Crystal  Symmetry  Case  Method  Largest atomic spin magnetic moment [μ_B]
MnZrF6  Fm-3m  on the lattice of MnTiF6  MGGAC  4.615
SmYO2Br2  Imma  -1% biaxial strain in the (001) plane  HSE06+D3(BJ)  4.905
stannite-type Cu2CoGeSe4  -  -  DFT (PBEsol)  1.790
RbCrF6  R-3  -  LDA+U  1.063